crystal & space group & case & method & remark & effective mass of electrons [m₀] \\
\hline
SbCl5 & P2_1/c & - & HSE06+D3 & - & 1.21 \\
Pb5Ge3O8 & I4mm & - & r²SCAN & - & 0.36 \\
Mo2VReTe8 & Imm2 & -2% biaxial strain in the (010) plane & rev-vdW-DF2 & doubtful & 0.55 \\
YBiC3N6 & Cm & - & GGA-PBEsol & doubtful & 0.81 \\